First-principles data

compound, case, functional, remark, thermochemical threshold energy at 0 K [eV]
dissociative electron attachment to gas-phase MoS2 yielding S⁻ and MoS, -, PBE0-D3(BJ)//ωB97X-D3(BJ), not checked against measurements, 2.45
gas-phase electron-impact dissociative ionization InS + e⁻ → S⁺ + In + 2e⁻, -, r2SCAN-D4//ωB97X-D3(BJ), not checked against measurements, 13.60
dissociative electron attachment to gas-phase Ir(O)H yielding O⁻ and IrH, -, B2GP-PLYP-D3(BJ)//ωB97X-D3(BJ), not checked against measurements, 3.47
"H⁻ formation from gaseous C2H5Br by electron-induced ion-pair dissociation, leaving a rearranged CH2BrCH2⁺ fragment", parent molecule: bromoethane, PBE0-D3(BJ)//ωB97X-D3(BJ), not checked against measurements, 11.13
gas-phase ion-pair formation e⁻ + AlMe(iBu) → AlMe⁺ + iBu⁻ + e⁻, -, r2SCAN-D4//ωB97X-D3(BJ), not checked against measurements, 9.46
electron-attachment-induced dissociation of gaseous CoBr into Co⁻ and a neutral bromine atom, -, ωB97M-V//ωB97X-D3(BJ), not checked against measurements; the double hybrid and the other functionals disagree, 2.57
electron-induced gas-phase heterolytic cleavage of GeCl3(OAc) to GeCl3⁻ and OAc⁺ with rearrangement of the cation, -, PBE0-D3(BJ)//ωB97X-D3(BJ), not checked against measurements, 7.64
gas-phase dissociative ionization e⁻ + RuMeCl2 → RuCl2 + CH3⁺ + 2 e⁻, -, CCSD(T)//ωB97X-D3(BJ), not checked against measurements, 11.72
gas-phase dissociative ionization e⁻ + SiCl3(NEt2) → SiCl3⁺ + NEt2 + 2 e⁻, -, r2SCAN-D4//ωB97X-D3(BJ), not checked against measurements, 11.74
the gas-phase dissociative ionization e⁻ + AlO(OH) → Al(OH) + O⁺ + 2 e⁻, -, ωB97M-V//ωB97X-D3(BJ), not checked against measurements, 17.99
the gas-phase dissociative electron attachment e⁻ + AlClBr → AlBr⁻ + Cl, -, B2GP-PLYP-D3(BJ)//ωB97X-D3(BJ), not checked against measurements, 2.78
gas-phase dissociative ionization e⁻ + HfCpMe → HfMe⁺ + Cp + 2 e⁻, -, ωB97M-V//ωB97X-D3(BJ), not checked against measurements; spin-contaminated, 10.74
the gas-phase dissociative ionization e⁻ + BMe(OH2) → BMe⁺ + H2O + 2 e⁻, -, PBE0-D3(BJ)//ωB97X-D3(BJ), not checked against measurements, 8.76
the gas-phase dissociative ionization e⁻ + Ti(SiMe3)Cl3 → TiCl3 + SiMe3⁺ + 2 e⁻, -, PBE0-D3(BJ)//ωB97X-D3(BJ), not checked against measurements, 8.07
gas-phase dissociative electron attachment e⁻ + PhEt → Ph + C2H5⁻, parent molecule: ethylbenzene, ωB97M-V//ωB97X-D3(BJ), not checked against measurements, 4.59
the gas-phase dissociative electron attachment e⁻ + ZnCl(acac) → Zn(acac) + Cl⁻, acac: acetylacetonato, B2GP-PLYP-D3(BJ)//ωB97X-D3(BJ), not checked against measurements, 1.03
gas-phase dissociative ionization e⁻ + InMe(OEt) → In(OEt) + CH3⁺ + 2 e⁻, -, r2SCAN-D4//ωB97X-D3(BJ), not checked against measurements, 10.79
gas-phase dissociative ionization e⁻ + GeMe3 → GeMe2⁺ + CH3 + 2 e⁻, -, ωB97M-V//ωB97X-D3(BJ), not checked against measurements, 9.85
gas-phase dissociative electron attachment e⁻ + nPrCOOH → CH3CH2CH2CO + OH⁻, parent molecule: butyric acid, r2SCAN-D4//ωB97X-D3(BJ), not checked against measurements, 2.91
neutral H loss channel in DEA to gaseous SnH2(NH3) leaving SnH(NH3)⁻ as a loosely bound complex, -, ωB97M-V//ωB97X-D3(BJ), not checked against measurements, 2.10
"H⁻ formation from gaseous CH2(SiCl3)2 by electron-induced ion-pair dissociation, leaving a rearranged SiCl3CHSiCl3⁺ fragment", parent molecule: bis(trichlorosilyl)methane, ωB97M-V//ωB97X-D3(BJ), not checked against measurements, 12.19
gas-phase DEA channel Sn(NH2)4 + e⁻ → Sn(NH2)3⁻ + NH2, -, CCSD(T)//ωB97X-D3(BJ), not checked against measurements, 1.13
the gas-phase dissociative electron attachment e⁻ + N2H2 → N2H⁻ (as loosely held pieces) + H, parent molecule: diazene, PBE0-D3(BJ)//ωB97X-D3(BJ), not checked against measurements, 1.78
gas-phase ion-pair formation e⁻ + RhCp(CO)(N2) → RhCp(CO)⁻ + N2⁺ + e⁻, -, r2SCAN-D4//ωB97X-D3(BJ), not checked against measurements, 15.23